Simulation summary

Calculations on a surface Mo atom (bonded to 2 O and 10 Mo, and to C of the adsorbate; 1.0 Å below the adsorbate-free surface's top heavy atom) beside reacted Hf(MeCp)2Me(OMe) (split into C13H17HfO (on Mo and O) and CH3 (on Mo)) on p(2×1)-O/Mo(110) (0.5 ML, threefold hollow) (coverage 0.55 per nm²) with r2SCAN ΔSCF on r2SCAN+rVV10 geometries (remark: its lab check passed, but had no case like this; other products may be lower) yield a binding energy of the Mo 3d5/2 photoemission line (zero at the Fermi level, calibrated using one measured line) of 228.38 eV, a Mo 3d5/2 binding energy shift relative to the substrate peak of 0.48 eV, an initial-state component of the Mo 3d5/2 binding energy shift with respect to the substrate line of 0.56 eV and a core-hole screening contribution to the Mo 3d5/2 BE shift relative to the substrate signal of -0.08 eV.